First-principles data

1. TaRuO<sub>4</sub> (I4<sub>1</sub>md, No. 109), (110) slab, 9.6-Å-thick slab: r2SCAN CBM depth below vacuum 6.24 eV